DFT results

Formula & Space group & System & Functional & Remark & Formation enthalpy [eV] \\
\hline
Cd$_5$B$_3$O$_9$Cl & Cm, No. 8 & neutral B monovacancy (site 2 of 2), 36-atom cell, from the pure elements & DFT (PBEsol) & - & 8.24 \\
Sr$_2$Cu$_4$GeAs$_3$ & P$\bar{4}$m2, No. 115 & neutral Sr monovacancy, 30-atom cell, from the pure elements & r2SCAN+SOC & doubtful: it includes the strain energy of another functional's geometry & 3.82 \\
LaNi$_2$GeN & C2/c, No. 15 & neutral Ge monovacancy, 30-atom cell, from the pure elements & r2SCAN+rVV10 & doubtful: it includes the strain energy of another functional's geometry & 3.00 \\
La$_2$RuIrP$_2$O$_2$ & P$\bar{4}$m2, No. 115 & neutral N interstitial, 32-atom cell, from the pure elements & r2SCAN meta-GGA & - & 0.27 \\
Sr$_2$Rh$_3$PtGa$_4$ & P$\bar{4}$m2, No. 115 & neutral Rh monovacancy (5-fold site), 30-atom cell, from the pure elements & PET-OMat-S (machine-learned potential) & - & 1.44 \\
LiCa$_4$B$_3$N$_6$ & Im$\bar{3}$m, No. 229 & neutral B monovacancy, 28-atom cell, from the pure elements & r2SCAN+D3(BJ) & doubtful: it includes the strain energy of another functional's geometry & 5.26 \\
La3Sn4Bi & I4/mcm & neutral Bi vacancy, 32-atom cell, from the pure elements & HSE06 hybrid DFT & doubtful: it includes the strain energy of another functional's geometry & 1.72 \\
CrIr$_2$Zn & P4/mmm, No. 123 & neutral Cr monovacancy, 32-atom cell, from the pure elements & DFT (PBEsol) & - & 3.20 \\
Ga$_4$BAs$_5$ & R3m, No. 160 & neutral Ga-on-B antisite, 70-atom cell, from the pure elements & PET-OMat-S (machine-learned potential) & - & -2.20 \\
SnZrNb$_2$S$_8$ & P3m1, No. 156 & neutral Nb monovacancy (site 1 of 2), 48-atom cell, from the pure elements & r2SCAN+D3(BJ) & - & 4.70 \\
VNb$_4$O$_{12}$ & P1, No. 1 & neutral F interstitial, 34-atom cell, from the pure elements & DFT (PBEsol) & - & -1.75 \\
Mg$_2$Sc$_3$Hf & P4/mmm, No. 123 & neutral Sc self-interstitial, 24-atom cell, from the pure elements & SCAN & doubtful: it includes the strain energy of another functional's geometry & 3.07 \\
Mo$_3$VS$_3$Te$_5$ & P1, No. 1 & neutral Te monovacancy (site 4 of 5), 24-atom cell, from the pure elements & r2SCAN+rVV10 & - & 1.94 \\
AgIn$_3$Sb$_2$Te$_2$ & P$\bar{4}$m2, No. 115 & neutral In-on-Te antisite, 32-atom cell, from the pure elements & HSE06 hybrid DFT & doubtful: it includes the strain energy of another functional's geometry & 2.31 \\
Mg12In3Ga & P4/mmm & neutral In-on-Mg antisite (site 5 of 5), 32-atom cell, from the pure elements & HSE06 hybrid DFT & doubtful: it includes the strain energy of another functional's geometry & -0.07 \\
HfTa$_3$V$_8$ & P3m1, No. 156 & neutral Ta-on-vanadium antisite (site 3 of 4), 36-atom cell, from the pure elements & r2SCAN meta-GGA & - & 0.36 \\
ScGe$_3$ & Cmcm, No. 63 & neutral Ge-on-Sc antisite, 32-atom cell, Ge-rich & DFT (PBEsol) & - & 1.77 \\
Zr$_2$Sn & Pnma, No. 62 & neutral Zr monovacancy (site 1 of 2), 24-atom cell, Zr-rich & PET-MAD-S 1.6 (machine-learned potential) & - & 2.37 \\
Ga$_5$Al$_3$Sb$_8$ & Amm2, No. 38 & neutral Ga-on-Sb antisite (site 3 of 5), 32-atom cell, from the pure elements & optB86b-vdW & doubtful: it includes the strain energy of another functional's geometry & 1.42 \\
Nb$_2$Ru$_7$Al$_5$ & P2/m, No. 10 & neutral Nb-on-Al antisite (next to 6 Al and 8 Ru), 28-atom cell, from the pure elements & mBEEF & doubtful: it includes the strain energy of another functional's geometry & 0.21 \\
YTlSeTe & P$\bar{6}$m2, No. 187 & neutral Se self-interstitial, 32-atom cell, from the pure elements & DFT (PBEsol) & - & 0.63 \\
RuCo$_3$Ge$_3$Si & R3, No. 146 & neutral Ge-on-Ru antisite, 32-atom cell, from the pure elements & r2SCAN meta-GGA & doubtful: it includes the strain energy of another functional's geometry & 4.02 \\
TaSn$_2$SSe$_5$ & Cm, No. 8 & neutral Li interstitial, 27-atom cell, from the pure elements & HSE06+D3(BJ) & doubtful: it includes the strain energy of another functional's geometry & -2.11 \\
MgAu6In & P-6m2 & neutral Au vacancy (site 1 of 2), 24-atom cell, from the pure elements & r2SCAN meta-GGA & - & 0.38 \\